At the LAK on r2SCAN geometries level, an In atom (neighbours O at 2.11, 2.12, 2.13 and 2.26 Å; nearest metal In at 3.05 Å; 2.15 Å from the defect) with the most spin in its sphere at an O vacancy (charge +1; the missing O was bonded to 2 In and 1 Ga; nearest metals In at 1.9 Å, In at 2.2 Å, Ga at 2.9 Å, Ga at 3.2 Å and Zn at 3.2 Å) in low-density amorphous structure of InGaZnO4 at 5.53 grams per cubic centimetre (remark: a learned potential made the glass; this form is never the stable one in HSE06) shows a s-projected atomic spin population (PAW sphere) of 0.087 electrons, a spin-up minus spin-down p occupancy of the atom's PAW sphere of 0.067 electrons and a net spin of d character in the atom's projector augmented-wave sphere of 0.007 electrons.